Simulation summary

HSE06 ΔSCF on r2SCAN+rVV10 geometries run on pristine (001) facet of m-HfO2, C atom (in CH3O; bonded to 3 H and O) of reacted MeOH (split into CH3O (on Hf) and H (on O)), surface concentration Γ = 0.95 nm⁻² (remark: not checked against measurements; the surface is metastable, as it has a lower form; other products may be lower) finished: core-level C 1s binding-energy shift (relative to C bonded to 3 H and O in gaseous MeOH) = -0.73 eV
r2SCAN-D4//ωB97X-D3(BJ) run on gas-phase ion-pair formation e⁻ + Ir(C5Me5)(C2H4)2 → Ir(C2H4)2⁻ + C5Me5⁺ + e⁻ (remark: not checked against measurements) finished: thermochemical threshold energy at 0 K = 9.41 eV
transition-state theory on r2SCAN+rVV10 run on clean (111) surface of copper, bis(cyclopentadienyl)cobalt adsorbed on a full inhibitor layer of aniline (bound by aniline → C6H6N* + ½ H2; 5.4 per nm²), surface cell area 1.48 nm², p = 10 Pa (remark: not checked against measurements; with estimated vibrations) finished: log10 of the equilibrium fractional coverage by the intact molecule, ignoring reactions (250 °C) = -7.7
RPBE on rescaled rev-vdW-DF2 geometries run on C at a subsurface interstitial site of Al-terminated RuAl(100), areal carbon concentration 1.4 nm⁻², lowest-energy configuration with the atom in the first 2.15 Å below the surface (remark: the same calculation in rev-vdW-DF2 missed its lab check on pure metals) finished: absorption energy (C taken from gaseous CH4 minus 2 H2, negative if exothermic) = 3.41 eV, energy relative to C on the surface = 0.61 eV
ωB97M-V/SMD//B3LYP-D4 run on transition state in the aqueous cleavage of the Ga-O bond of GaF2(H2O)-OGa(OH)2(H2O) (a cluster model of Ga2O3) by acid hydrolysis with H3O⁺, 3 further explicit waters, etchant at 1 mol/L, hydrolysis; at this point: Ga-O breaks finished: Ga-O Wiberg bond order (bond to the leaving group) = 0.08, intrinsic atomic orbital charge on the central Ga = 1.44 e, intrinsic atomic orbital charge on the leaving O = -0.84 e
DFT-r2SCAN run on NbN (niobium nitride) (P-6m2), Si interstitial (Si_i) (remark: not checked against measurements) finished: solution energy (against bulk Si) = 8.37 eV
r2SCAN on HSE06 geometries run on monoclinic ZrO2 (P21/c), As on O's site, charge +2, spin 1/2, on the O site with 3 Zr at a mean 2.09 Å, about C1 symmetry, nucleus: As with 1 O at 1.90 Å and 3 Zr at 2.58 to 2.86 Å, part of the defect and with the most spin (remark: this charge is never the stable one; the isotropic part lacks core polarization; in a test radical the isotropic part was over 25% off the all-electron value) finished: isotropic ⁷⁵As hyperfine coupling a = 171 MHz, axial ⁷⁵As hyperfine coupling b (A∥ = a + 2b) = 207 MHz
ωB97M-V with measured sublimation enthalpies run on the reaction Rh(hfac)(CO)2(g) + 5/2 chd(g) → Rh(s) + 5/2 C6H6(g) + 2 CF3CHO(g) + 2 CO(g) + CH4(g), chd: 1,3-cyclohexadiene, hfac: hexafluoroacetylacetonate (remark: this method missed its lab check) finished: reaction enthalpy at 298 K = -0.74 eV
PBEsol (partly with r2SCAN force constants) + T-matrix and Boltzmann transport run on GaN (gallium nitride), Hf on the Ga site (Hf_Ga), q = +1, without phonon-carrier scattering, orientational average (remark: the same calculation in r2SCAN missed its lab check on dopants that give free carriers; the defect's scattering is probably a little low; from a small supercell, whose images affect the defect strongly) finished: threshold defect concentration (lowering the lattice thermal conductivity at 300 K by 10%) = 4.9e+18 cm⁻³, threshold defect concentration (lowering the lattice thermal conductivity at 300 K by 50%) = 7.6e+19 cm⁻³
r2SCAN+rVV10 run on 5-atom Ru cluster on α-cristobalite SiO2(101) at 4.9 F nm⁻², lowest-lying isomer found, unreacted with the support (remark: this method missed its lab check; rests on an intact structure that is metastable against reacting with the surface; the program warned about an electronic state) finished: binding energy per atom against isolated adatoms (positive if bound) = 2.78 eV, energy to detach one atom as an isolated adatom = 4.24 eV, energy per atom relative to the bulk metal = 3.37 eV, binding energy per atom against free atoms (positive if bound) = 3.30 eV, energy to split into adsorbed clusters of 3 and 2 atoms = 5.36 eV
r2SCAN+rVV10 run on a free-standing (011) film of 8 cation layers cut from polar orthorhombic (Pca21) Hf0.5Zr0.5O2, polar axis c, Hf and Zr in alternate planes, bare, faces named by its polarization as cut (remark: not checked against measurements; the film left that phase as it relaxed, and what it became depends on the search) finished: mean cation Bader charge in cation layer 1 (counted from the polarization's positive face) = 2.61 e, mean cation Bader charge in cation layer 2 (counted from the polarization's positive face) = 2.64 e, mean cation Bader charge in cation layer 3 (counted from the polarization's positive face) = 2.65 e, mean cation Bader charge in cation layer 4 (counted from the polarization's positive face) = 2.66 e, mean cation Bader charge in cation layer 5 (counted from the polarization's positive face) = 2.66 e, mean cation Bader charge in cation layer 6 (counted from the polarization's positive face) = 2.65 e
PBE0-D3(BJ)//ωB97X-D3(BJ) run on the gas-phase ion-pair formation e⁻ + GaCl2(dmp) → GaCl(dmp)⁺ + Cl⁻ + e⁻, dmp: 3-dimethylaminopropyl (remark: not checked against measurements) finished: thermochemical threshold energy at 0 K = 6.64 eV